Computed values

Within HSE, As₂In₅PSb₂ in C2/m is found to have a calculated electronic band gap of 0.00 eV.